Computed values

Q: What does DFT-PBEsol give for CuFeSbAsO₆ (space group R3, no. 146) (remark: doubtful: the cell and its end members may not have kept one structure)?
A: The E_mix (ref. FeCuAs₂O₆ and FeCuSb₂O₆, both R3) is 14.21 meV per atom.